Computed values

Compound	Case	Method	Remark	Initial-state zinc 1s core-electron binding energy minus its mean value in the film without defects [eV]	Initial-state Zn 1s core-level binding energy shift relative to the same atom in the defect-free structure [eV]
amorphous 1:3:2 indium-gallium-zinc oxide	Zn atom (bonded to 4 O and 1 H; to 4 O without the defect; 1.78 Å from the defect) at interstitial H (charge -1; as H on metal; nearest metals Ga at 1.6 Å, Zn at 1.8 Å, Ga at 3.1 Å, In at 3.2 Å and Ga at 3.3 Å)	r2SCAN	not checked against measurements; a learned potential made the glass; usually not the lowest form at this charge; without the cell's charged background, about 0.2 eV higher per unit of positive charge; with the core hole its sign may differ	0.27	0.38
amorphous Ga-Zn mixed oxide with a molar Ga-to-Zn ratio of 1:2	Zn atom (bonded to 4 O; 3.54 Å from the defect) at interstitial H (charge -1; as H on metal; nearest metals Zn at 1.6 Å, Zn at 1.8 Å, Ga at 3.2 Å, Ga at 3.4 Å and Zn at 3.5 Å)	r2SCAN	not checked against measurements; a learned potential made the glass; usually not the lowest form at this charge; includes a lasting rearrangement of the glass; without the cell's charged background, about 0.2 eV higher per unit of positive charge; with the core hole its sign may differ	-0.17	-0.17
amorphous Ga-Zn mixed oxide with a molar Ga-to-Zn ratio of 1:5	Zn atom (bonded to 4 O; 3.83 Å from the defect) at interstitial H (charge -1; as H on metal; nearest metals Zn at 1.7 Å, Zn at 1.8 Å, Zn at 2.8 Å, Zn at 3.3 Å and Zn at 3.4 Å)	r2SCAN	not checked against measurements; a learned potential made the glass; usually not the lowest form at this charge; without the cell's charged background, about 0.2 eV higher per unit of positive charge; with the core hole its sign may differ	-0.33	0.00
amorphous In-Zn mixed oxide with a molar In-to-Zn ratio of 1:3	Zn atom (bonded to 5 O; to 4 O without the defect; 3.97 Å from the defect) at an O vacancy (charge 0; the missing O was bonded to 1 In and 3 Zn; nearest metals In at 1.7 Å, Zn at 1.8 Å, Zn at 2.1 Å, Zn at 2.5 Å and In at 3.3 Å)	r2SCAN	not checked against measurements; a learned potential made the glass; it may ionize in a larger cell; with the core hole its sign may differ	-0.16	0.02
amorphous 5:1:6 indium-gallium-zinc oxide	Zn atom (bonded to 4 O; to 5 O without the defect; 3.22 Å from the defect) at an O vacancy holding two H (charge +2; as one H on metal and a hydroxyl; the missing O was bonded to 1 In and 2 Zn; nearest metals Zn at 1.9 Å, Zn at 2.0 Å, In at 2.2 Å, Zn at 2.7 Å and Zn at 3.1 Å)	r2SCAN	not checked against measurements; a learned potential made the glass; without the cell's charged background, about 0.2 eV higher per unit of positive charge; with the core hole its sign may differ	-0.03	-0.02
amorphous InGaZnO4 quenched at 270 K/ps	Zn atom (neighbours O at 2.00, 2.01 and 2.02 Å; H at 1.68 Å; nearest metal Zn at 3.05 Å; 1.68 Å from the defect) at two interstitial H from a split H2 (charge 0; as one H on metal and a hydroxyl; the metals nearest to either H are Zn at 1.7 Å, In at 2.1 Å, Zn at 2.5 Å, Zn at 2.5 Å and In at 2.7 Å)	r2SCAN	not checked against measurements; a learned potential made the glass; with the core hole its sign may differ	0.35	0.01
amorphous In-Ga-Zn oxide (In:Ga:Zn = 1:3:6)	Zn atom (bonded to 4 O; 2.98 Å from the defect) (the higher in shift of 2 such) at interstitial H (charge -1; as H on metal; nearest metals In at 1.8 Å, Zn at 1.9 Å, Zn at 2.5 Å, Zn at 3.0 Å and Zn at 3.0 Å)	r2SCAN	not checked against measurements; a learned potential made the glass; usually not the lowest form at this charge; without the cell's charged background, about 0.2 eV higher per unit of positive charge; with the core hole its sign may differ	-0.14	-0.05
amorphous 1:2:1 indium-gallium-zinc oxide	Zn atom (bonded to 3 O and 1 H; to 4 O without the defect; 1.78 Å from the defect) at an O vacancy holding one H (charge +1; as H on metal; the missing O was bonded to 1 In, 1 Ga and 1 Zn; nearest metals Zn at 2.0 Å, Ga at 2.0 Å, In at 2.9 Å, Ga at 3.1 Å and Ga at 3.2 Å)	r2SCAN	not checked against measurements; a learned potential made the glass; without the cell's charged background, about 0.2 eV higher per unit of positive charge; with the core hole its sign may differ	0.58	1.03
amorphous 1:4:1 indium-gallium-zinc oxide	Zn atom (bonded to 5 O; 2.66 Å from the defect) at an O vacancy holding two H (charge +2; as one H on metal and a hydroxyl; the missing O was bonded to 3 Ga and 1 Zn; nearest metals Ga at 1.8 Å, Ga at 2.0 Å, Ga at 2.4 Å, Zn at 2.7 Å and Ga at 3.5 Å)	r2SCAN	not checked against measurements; a learned potential made the glass; without the cell's charged background, about 0.2 eV higher per unit of positive charge; with the core hole its sign may differ	0.48	0.18
amorphous Ga-Zn mixed oxide with a molar Ga-to-Zn ratio of 1:1	Zn atom (bonded to 3 O and 1 H; to 4 O without the defect; 1.66 Å from the defect) at an O vacancy with one H 4.0 Å away (charge -1; as H on metal; the missing O was bonded to 2 Ga and 2 Zn; the metals nearest to the vacant site are Ga at 1.3 Å, Zn at 1.8 Å, Zn at 2.1 Å, Zn at 3.2 Å and Zn at 3.4 Å)	r2SCAN	not checked against measurements; a learned potential made the glass; metals trap two of the electrons; without the cell's charged background, about 0.2 eV higher per unit of positive charge; with the core hole its sign may differ	0.25	-0.04
amorphous In-Zn oxide (In:Zn = 1:2)	Zn atom (bonded to 4 O; 3.88 Å from the defect) (the lower in shift of 2 such) at an O vacancy (charge 0; the missing O was bonded to 4 Zn; nearest metals Zn at 1.6 Å, Zn at 1.7 Å, Zn at 1.8 Å, Zn at 2.4 Å and Zn at 3.4 Å)	r2SCAN	not checked against measurements; a learned potential made the glass; with the core hole its sign may differ	-0.31	-0.09
amorphous In-Zn mixed oxide with a molar In-to-Zn ratio of 2:1	Zn atom (with a share of the trapped electrons; neighbours O at 1.96, 1.99 and 2.08 Å; nearest metal In at 2.82 Å; 4.08 Å from the defect) at interstitial H (charge -1; as a hydroxyl; nearest metals Zn at 2.5 Å, In at 2.5 Å, Zn at 2.5 Å, In at 2.9 Å and Zn at 3.1 Å)	r2SCAN	not checked against measurements; a learned potential made the glass; it may ionize in a larger cell; metals trap two of the electrons, and in HSE06 such forms are almost never as stable as charge +1; without the cell's charged background, about 0.2 eV higher per unit of positive charge; with the core hole its sign may differ	0.59	0.77